Calculated properties

## bare β-Ga2O3 (010) surface, C atom (bonded to O and Mo, and to O of the surface) of intact adsorbed Mo(CO)6, areal coverage of 0.73 per square nanometer
r2SCAN ΔSCF on r2SCAN+rVV10 geometries results
remark: its lab check passed, but had no case like this; the surface is metastable, as it has a lower form; less sure, as electrons probably drifted into a level that the hole pulls down
C 1s BE (vs. E_vac of the adsorbate-free surface, one-point calibration to experiment): 293.85 eV

## Ag at the (10-13)[1-210] symmetric tilt grain boundary in hcp Ru, one solute atom per 0.67 nm²
r²SCAN results
remark: only its sign was checked against measurements; the host has moments that may be an artifact
change in ideal work of separation per segregant atom, Rice-Wang thermodynamic model, segregant remaining at its as-fractured site (negative if embrittling): -1.57 eV
change in ideal work of separation per area, solute remaining where cleavage leaves it: -0.38 J/m²

## clean Rh(111), C atom (in CH3; bonded to 3 H, and to 3 Rh of the surface) of the adsorbed product of the step NMe2* → NMe* + CH3* (earlier: NMe2 is adsorbed alone), areal coverage of 1.01 per square nanometer
r2SCAN on r2SCAN+rVV10 geometries results
remark: the product may have lower forms
atoms-in-molecules (AIM) charge on C in the ground state: -0.40 e
final-state Bader charge of C, including the core-hole charge: -1.15 e
number of electrons gained by the adsorbate on core-hole formation from Bader analysis, which overestimates the charge transfer: 0.73

## amorphous In-Ga-Zn oxide (In:Ga:Zn = 1:3:6), H atom (neighbours Ga at 1.56 Å (which has 3 O), Zn at 1.98 Å (4 O); nearest O at 2.17 and 2.59 Å) at an O vacancy holding one H (charge 0; as H on metal; the missing O was bonded to 1 In, 2 Ga and 1 Zn; nearest metals Zn at 1.7 Å, Ga at 1.9 Å, Ga at 2.3 Å, In at 2.7 Å and Ga at 3.2 Å)
HSE06 on r2SCAN geometries results
remark: a learned potential made the glass; it may ionize in a larger cell; this form is never the stable one in HSE06
s-orbital spin population in the atom's PAW sphere: 0.002 electrons

## hydroxylated α-Al2O3(0001), with 5.1 terminal OH and 5.1 bridging OH per nm², surface O atom (bonded to 2 H and Al; donating an H bond to Cl; level with the adsorbate-free surface's top heavy atom; one of 2 alike) beside reacted HCl (split into Cl (with no bond to the surface) and H (on O)), coverage 0.73 per nm²
r2SCAN on r2SCAN+rVV10 geometries results
remark: other products may be lower
atoms-in-molecules (AIM) charge on O in the ground state: -1.38 e
final-state Bader charge of O, including the core-hole charge: -0.99 e
difference between the highest and lowest initial-state O 1s shifts of like atoms: 0.28 eV

## amorphous In-Zn oxide (In:Zn = 2:1), O atom (neighbours Zn at 2.09 Å (which has 5 O), In at 2.13 Å (5 O), In at 2.18 Å (6 O), In at 2.19 Å (6 O)), defect-free, quenched sample 3, rearranged to a lower form, 1 eV broadening, energy scale calibrated to ZnO's measured peak
LAK with a full core hole on r2SCAN geometries results
remark: such values missed their lab check; a learned potential made the glass
O K-edge onset energy (σ = 0.25 Mb): 531.61 eV
center of gravity of the O K-edge absorption from 528 to 548 eV: 538.34 eV
O K-edge XAS peak position (1st of 3 peaks): 533.7 eV
E_peak (O K-edge XAS, 2nd of 3 peaks): 535.8 eV
energy of the 3rd of 3 peaks in the O K-edge XAS spectrum: 537.9 eV

## α-cristobalite SiO2(101) with a single-silanol density of 4.9 nm⁻², reaction O-SiH2I* + H2O2 → O-SiHI(OH)* + H2O (oxidant's insertion; following O-H* + SiH2I2 → O-SiH2I* + HI; the grafted Si is bonded to one O of the surface), in-plane supercell area of 1.63 nm²
transition-state theory on r2SCAN+rVV10 results
remark: not checked against measurements; a lower path may exist; other bonds change too
log10 of the rate constant (s⁻¹) for reaction from the adsorbed state at 300 °C: 7.9
log10 of the rate constant (s⁻¹) for reaction from the adsorbed state at 400 °C: 8.5

## splitting of surface-bound CH2CCH into surface-bound CHCCH and one hydrogen adatom on the molybdenum/silicon-terminated (110) face of tetragonal MoSi2
harmonic transition-state theory on optB88-vdW//rev-vdW-DF2 results
remark: the same calculation in rev-vdW-DF2 missed its lab check on barriers
log10 of the forward rate constant in s⁻¹ at 200 °C: 5.2
log10 of the forward rate constant in s⁻¹ at 300 °C: 6.5
log10 of the forward rate constant in s⁻¹ at 400 °C: 7.5
log10 of the backward rate constant in site⁻¹ s⁻¹ at 300 °C and unit coverages: 7.1

## Cu2Al3 [P-3m1], O at a vacancy of Cu near Cu on Al's site, replacing one 2d Al atom
GGA-PBEsol results
remark: not checked against measurements
formation energy relative to that of interstitial O next to a vacancy of Al, vacancy on the 2d Al site: -1.30 eV

## surface reaction RuH2(PF3)4_ads → RuH(PF3)4_ads + H_ads on RuAl(110), Al/Ru termination
harmonic transition-state theory on r2SCAN+rVV10//rev-vdW-DF2 results
remark: the same calculation in rev-vdW-DF2 missed its lab check on barriers; an earlier saddle may be higher; the slab's lower magnetic state isn't used; further bonds break past the saddle
log10 of the backward rate constant in site⁻¹ s⁻¹ at 300 °C and unit coverages: -7.8
log10 of the reactive sticking coefficient at 300 °C: 0.0

## InGaZnO4 in the amorphous state, In atom (neighbours O at 2.12, 2.12, 2.14 and 2.16 Å; H at 1.80 Å; nearest metal Zn at 2.98 Å; 1.8 Å from the defect) at interstitial H (charge -1; as H on metal; nearest metals In at 1.8 Å, In at 2.2 Å, Zn at 2.4 Å, Ga at 3.1 Å and Ga at 3.3 Å)
r²SCAN results
remark: not checked against measurements; a learned potential made the glass; usually not the lowest form at this charge; includes a lasting rearrangement of the glass; without the cell's charged background, about 0.2 eV higher per unit of positive charge; with the core hole its sign may differ
initial-state contribution to the In 1s binding energy shift from the average over In atoms in the defect-free film: 0.22 eV
initial-state ΔBE(In 1s) vs. the same atom without the defect: -0.51 eV

## amorphous multicomponent oxide with In, Ga and Zn cations in a mole ratio of 4:1:1, O atom (bonded to 2 In and 1 Zn; 3.40 Å from the defect) at interstitial H (charge -1; as H on metal; nearest metals Zn at 1.6 Å, In at 2.4 Å, Ga at 2.9 Å, In at 3.0 Å and In at 3.0 Å)
r²SCAN results
remark: not checked against measurements; a learned potential made the glass; usually not the lowest form at this charge; without the cell's charged background, about 0.2 eV higher per unit of positive charge; with the core hole its sign may differ
initial-state contribution to the O 1s binding energy shift from the average over O atoms in the defect-free film: -0.51 eV
initial-state ΔBE(O 1s) vs. the same atom without the defect: 0.09 eV

## TiB2 [P6/mmm], Sc on Ti's site
PBEsol on r2SCAN geometries results
remark: not checked against measurements; may not be converged with the cell's size
solution energy of Sc relative to bulk Sc and bulk Ti: 0.65 eV

## H/Ge(100)-(2×1) with H-Ge-Ge-H dimers, etch step (*Ge)GeBr3 → *GeBr + GeBr2(g) (GeBr2 leaving; once the site has reacted with 2 HBr), simulation cell of 1.28 nm²
HSE06-D3(BJ)//r2SCAN+rVV10 with a ωB97M-V cluster correction results
remark: r2SCAN+rVV10 missed its lab check on desorption; may include the relief of strain in an etched pit
ΔE for the reaction giving separated products: 1.08 eV

## reaction WCl5(g) + 5/2 H2(g) → W(s) + 5 HCl(g)
CCSD(T) with measured sublimation enthalpies results
heat of reaction at 298 K (ΔH): -0.13 eV

## gas-phase proton-transfer reaction Nb(NH2)3Cl2 + NH3 → Nb(NH2)4Cl + HCl
PBE0-D3(BJ)//ωB97X-D3(BJ) results
remark: the same calculation in ωB97M-V missed its lab check on transition metals' reaction enthalpies
ΔH_rxn at 298 K: 65.9 kJ/mol

## post-reaction complex of the ligand exchange Hf(CH3)Cl3 + Al(CH3)3 → Hf(CH3)2Cl2 + Al(CH3)2Cl in the gas phase, spin singlet
ωB97X-D3(BJ) results
entropy change from the isolated reactants at 298 K and 1 bar: -159.9 J/(mol K)
r(Cl–Al) for the extra bond linking the two reactants: 2.30 Å
Mayer bond order of the additional Cl–Al bond between the two reactants: 0.63
Hirshfeld charge of the first reactant fragment: 0.08 e

## amorphous multicomponent oxide with In, Ga and Zn cations in a mole ratio of 3:1:2, O atom (bonded to 3 In and 1 Zn; 2.91 Å from the defect) at an O vacancy holding one H (charge +1; as H on metal; the missing O was bonded to 3 In and 1 Ga; nearest metals Ga at 1.9 Å, In at 2.2 Å, In at 2.3 Å, In at 2.7 Å and Zn at 3.0 Å)
r²SCAN results
remark: such values missed their lab check; a learned potential made the glass
¹⁷O C_Q: -2.42 MHz
η_Q: 0.86

## dissociation of adsorbed SiHCl3 into adsorbed SiCl3 and adsorbed H on the Si-terminated (111) surface of CoSi2 precovered with 3.4 ethylcyclopentadienyl (EtCp) per nm², in-plane cell area 1.49 nm²
rev-vdW-DF2 results
remark: the layer has a lower arrangement that the search missed; the barrier may be too high, as the path starts above the reactants' lowest state; the layer rearranges into a higher form than its reference, and a lower one may exist; the barrier may be too low, as DFT didn't follow the whole path
d(Si–H) at the transition state for the bond being cleaved: 2.23 Å
imaginary frequency of the transition state (magnitude, rigid slab): 75 cm-1
net atomic Bader charges summed over the adsorbate in the transition state: -0.77 e
ZPE difference between transition state and initial state: -0.13 eV

## bare Ir(111), band of the C-H stretch of CH3 bonded to N (the highest in wavenumber of 3 such; 2 modes per cell) at the reacting site before the step NMe2* + H* → HNMe2 (earlier: HNMe2 dissociates at a bond to H), 1.0 nm² cell
rev-vdW-DF2 results
remark: not checked against measurements
IR intensity per cell from the dynamic dipole normal to the surface: 33 km/mol

## monoclinic HfO2 [P21/c], Ta on Hf's site next to Y on Hf's site, charge +1, spin 1/2, about C1 symmetry, nucleus: Ta with 7 O at 1.90 to 2.20 Å, part of the defect, 3.71 Å from the atom with the most spin
HSE results
remark: transition-metal guests' couplings missed their lab check; the isotropic part lacks core polarization; in a test radical the isotropic part was over 25% off the all-electron value
tantalum-181 axial hyperfine constant (A∥ − a)/2: 0.18 MHz

## RuTi [Pm-3m], vacancy-mediated migration of Sc, substitutional on the Ti site, paired with V_Ti
r²SCAN results
remark: this method missed its lab check; an upper bound
E_a for diffusion at constant c_v: 2.65 eV

## zircon (ZrSiO4), H_i–Al_Si complex, charge -1, spin 1/2, about C1 symmetry, nucleus: Zr with 8 O at 2.17 to 2.34 Å and 1 H at 2.49 Å, with the most spin
PBEsol on HSE06 geometries results
remark: not checked against measurements; this charge is never the stable one
⁹¹Zr nuclear quadrupole coupling constant (NQCC): -42.8 MHz

## HfCp(NMe2)3 adsorbed on Si(111), with one Cl on each top Si atom, molecular adsorbate, areal density 0.87 nm⁻²
RPBE-D3//r2SCAN+rVV10 results
remark: not checked against measurements; the gap nearly closes, so it's sensitive to the cell and method
adsorption energy (negative if bound): -0.57 eV

## ordered Hf0.5Zr0.5O2 [Pc], N_O–Al_Hf complex, polar orthorhombic phase, Hf and Zr in alternate (001) planes, charge +3, spin 1/2, on the O site with 2 Hf and 1 Zr at a mean 2.11 Å, about C1 symmetry, nucleus: N with 2 O at 1.32 to 1.34 Å and 1 Al at 1.94 Å, part of the defect and with the most spin
PBEsol on HSE06 geometries results
a_iso(¹⁴N): 27.0 MHz
nitrogen-14 anisotropic hyperfine parameter (A∥ − a)/2: 30.7 MHz
¹⁴N nuclear quadrupole coupling constant: 4.74 MHz
spin density integrated over the atom's Voronoi cell: 0.516 electrons

## gaseous SeOF4, name: tetrafluorooxoselenium
binary-encounter-Bethe (BEB) theory on G0W0 levels//ωB97X-D3(BJ) results
remark: this method missed its lab check
maximum total ionisation cross section by electron impact: 8.79 Å²

## ordered GeSe0.25S0.75 [P-1], Ba_Ge, ordered compound, not a random alloy, Wyckoff site 2i, 3 × S at d_avg = 2.44 Å
r2SCAN+rVV10 results
shortest Ba–S bond length, q = 0: 3.01 Å
displacement of Ba from the lattice site in charge state 0: 0.50 Å

## amorphous InZnO_x (In/Zn = 1/5), O atom (neighbours Zn at 1.91 Å (which has 4 O), In at 2.08 Å (6 O), In at 2.13 Å (6 O)), undefected host, quenched structure no. 5
r2SCAN ΔSCF results
remark: not checked against measurements; a learned potential made the glass
O 1s core-level binding energy shift relative to the O average in the defect-free film: -0.50 eV

## Ag monomer on monolayer MoSe2
r2SCAN+rVV10 results
minimum adatom–Se distance in the ground-state adsorption geometry: 2.82 Å
elevation above the unadsorbed surface's outermost atom at the energetically lowest site: 2.09 Å
q_Bader at the most stable adsorption site: 0.20 e
abs(m_s) of the adatom from Hirshfeld partitioning, lowest-energy adsorption site: 0.43 μB

## platinum silicide [Pnma], isolated [100] wire in vacuum, 1.17 nm in diameter,, 40-atom Pt20Si20 repeat unit
r²SCAN results
remark: partly reconstructed from the ideal cut
average change in bond distances from the unrelaxed bulk cut to the optimized geometry: -0.6 %
greatest width of the nanowire between atomic centres: 11.0 Å

## cobalt [P63/mmc], alternating A- and B-type close-packed steps on the (0001) surface, average over 9-fold coordinated Co atoms (neighbors within 2.92 Å) and both alternating single-layer steps on the unreconstructed stepped (0 1 -1 10) surface with 10.6 Å wide terraces
GGA-PBEsol results
atomic shift from the bulk-truncated position perpendicular to the vicinal plane (positive toward the vacuum): -0.04 Å
mean signed deviation of bond lengths from their bulk values: -0.9 %
centre of the occupied d band (ε_d − E_F): -2.04 eV
on-site magnetic moment m: 1.69 μB

## surface Co(CO)3(NO) splitting into Co(CO)2(NO) and CO, all adsorbed, on Al/Co-terminated CoAl(110) precovered with 3.3 C2H5 per nm², in-plane cell area 0.91 nm²
harmonic transition-state theory on r2SCAN+rVV10//rev-vdW-DF2 results
remark: the same calculation in rev-vdW-DF2 missed its lab check on clean surfaces' barriers; the saddle has no imaginary mode on a rigid slab; the slab's lower magnetic state isn't used; may be too fast, as any rise to the separated fragments isn't counted; further bonds break past the saddle
log10 of the reactive sticking probability at 300 °C, assuming no blocking by the layer: 0.0